According to harmonic transition-state theory on RPBE//rev-vdW-DF2, the decomposition of surface-bound MoOI4 to surface-bound MoOI3 and iodine adatom on Mo(321) (remark: a pose with a barely broken bond is lower) has a log10 of the backward rate constant in s⁻¹ (300 °C, per site at unit coverages) of -4.0.
According to LAK ΔSCF on r2SCAN geometries, a Zn atom (neighbours O at 1.93, 1.94 and 2.04 Å; H at 1.64 Å; nearest metal In at 2.75 Å; 1.64 Å from the defect) at an O vacancy holding one H (charge -1; as H on metal; the missing O was bonded to 3 In and 1 Zn; nearest metals In at 1.9 Å, Zn at 2.3 Å, In at 2.3 Å, In at 2.5 Å and In at 3.7 Å) in amorphous mixed oxide of indium, gallium and zinc in the atomic proportions 5:1:3 (remark: not checked against measurements; a learned potential made the glass; it may ionize in a larger cell; metals trap two of the electrons, and in HSE06 such forms are almost never as stable as charge +1; without the cell's charged background, about 0.2 eV higher per unit of positive charge) has a core-level Zn 2p binding-energy shift (relative to its element's mean in the defect-free film) of -0.66 eV.
At the ωB97X-D3(BJ) level, the gas-phase protolysis TaBr5 + N2H4 → Ta(NH2NH)Br4 + HBr shows a transition-state entropy at 298 K and 1 bar (relative to the separated reactants, singlet path, step 2 of 2) of -166.1 J/(mol K) and a zero-point contribution to the transition-state enthalpy (relative to the separated reactants, singlet path, step 2 of 2) of -8.0 kJ/mol.
According to DFT (r2SCAN), Sn3Ba (P63/mmc) (r2SCAN structure) has a ballistic conductance per area (across the (0001) plane) of 0.652 ×10¹⁵ S/m², a ballistic conductance per area (across the (10-10) plane) of 0.186 ×10¹⁵ S/m², a ballistic conductance per area (across the (11-20) plane) of 0.190 ×10¹⁵ S/m² and a ballistic conductance per area (across the (10-11) plane) of 0.516 ×10¹⁵ S/m².
At the PBEsol on HSE06 geometries level, a Mn dopant on an In site in bixbyite diindium trioxide (Ia-3) (charge 0, spin 2, on the In site with 6 O at a mean 2.19 Å, about C2 symmetry, nucleus: In with 6 O at 2.16 to 2.24 Å, 3.75 Å from the atom with the most spin, mean of 2 alike) (remark: the isotropic part lacks core polarization) shows an isotropic ¹¹⁵In hyperfine coupling a of 18.4 MHz and an axial ¹¹⁵In hyperfine coupling b (A∥ = a + 2b) of 0.62 MHz.
At the ωB97M-V//r2SCAN+rVV10 with a CCSD(T) cluster correction level, the reaction SiH4(g) + H* → SiH3* + H2(g) (exchange with a surface group; the molecule's Si atom gives one of its own H atoms to the leaving group, and takes the surface's) at a surface Si atom on H-terminated Si(001)-(2×1) under −3.0% biaxial strain (2.22 nm² cell) (remark: not checked against measurements) shows an activation barrier (from the adsorbed state) of 2.55 eV, a transition-state energy (relative to the separated reactants) of 2.37 eV, a reverse barrier (from the adsorbed products) of 2.56 eV and an overall barrier (largest rise from any state to a later one, desorption included) of 2.55 eV.
According to r2SCAN+rVV10, adsorbed SiH4 on a fluorinated wz-ZnO (10-10) surface carrying 11.9 F atoms per nm² (coverage 0.75 per nm², intact) (remark: not checked against measurements; the surface is metastable, as it has a lower form) has an adsorption energy (negative if bound) of -0.37 eV.
According to r2SCAN+rVV10, a Si dangling bond (backed by two Si and one Ge) near the interface of nitrided SiO2 on Si0.75Ge0.25(110) strained to Si (0.9 Å into the Si0.75Ge0.25 from interface 2, total charge 0, reaction: Si• + H2 → Si-H + H) (remark: one path at one site in one model; the released atom ends up bonded, not free; the same calculation in HSE06 missed its lab check) has an energy of the initial state relative to the neutral dangling bond alone and H2 in the gas of -0.13 eV, an energy of the transition state relative to the neutral dangling bond alone and H2 in the gas of 0.78 eV, an energy of the final state relative to the neutral dangling bond alone and H2 in the gas of 0.21 eV and a reaction energy from separated reactants to separated products of 1.21 eV.
At the r2SCAN-D4//PBE0-D3(BJ) level, the gas-phase reaction Ga(dmae) → Ga + dmae (dmae: 2-dimethylaminoethoxo) (remark: not checked against measurements) shows a bond dissociation enthalpy at 298 K of 399.7 kJ/mol.
At the PBEsol on r2SCAN geometries level, the Cu interstitial in titanium diboride (TiB2) (P6/mmm) (remark: not checked against measurements; may not be converged with the cell's size; it pushes an atom of B off its site) shows a solution energy (against bulk Cu) of 7.93 eV.
According to DFT (r2SCAN), an O atom (neighbours Ga at 1.83 Å (which has 4 O), Zn at 1.96 Å (4 O), In at 2.11 Å (3 O); 1.76 Å from the defect) at an O vacancy (charge +1; the missing O was bonded to 1 In, 1 Ga and 2 Zn; nearest metals Zn at 2.1 Å, Ga at 2.2 Å, In at 2.4 Å, Zn at 2.9 Å and Zn at 2.9 Å) in low-density a-InGaZnO4 model with ρ = 4.75 g·cm⁻³ (remark: a learned potential made the glass; this form is never the stable one in HSE06) has a net s spin on the atom (in its PAW sphere) of 0.008 electrons and a net p spin on the atom (in its PAW sphere) of 0.056 electrons.
According to HISS, a Ga dopant on an Al site in sapphire (aluminum(III) oxide) (net spin 1 μB at charge -1 and 0 μB at charge -2) (remark: one charge is never the lowest (negative U); this method missed its lab check) has a transition level above valence band (-1/-2) of 7.91 eV and a transition level below conduction band (-1/-2) of 1.53 eV.